Calculated properties

MoO2Br2 [Cc] by r²SCAN+D4 → atomic volume 22.7 Å³/atom
SnIrSe [P2₁, no. 4] by r²SCAN → density 10.59 g/cm^3, formation energy ΔEcp relative to the most competing phases 25 meV/atom, atomisation energy per atom 4.73 eV per atom
magnesium peroxide (MgO₂) [Pa-3, no. 205], sodium on the magnesium site (Na_Mg) by the study of a defect (r²SCAN, against HSE06's band edges, with one trapped carrier's self-interaction removed) → defect formation energy E_f (EF at midgap, most favorable chemical potentials) -0.68 eV
Ir₂BeAl [Fm-3m, no. 225], (311)-oriented surface by r²SCAN → surface formation energy 2.95 J/m^2
K₂PdO₂ [Immm, no. 71] by HSE06 → calculated direct band gap 3.52 eV
NaAg₅In₇ [Imm2, no. 44] by r²SCAN → formation energy -0.09 eV per atom
Ca₂Fe₂Ni₁₅ [R-3m, no. 166] by r²SCAN → net magnetization 0.78 μB/atom
CdSiAsP [I2₁2₁2₁, no. 24] by HSE06 → calculated direct band gap 1.85 eV, calculated Eg (with SOC) 1.83 eV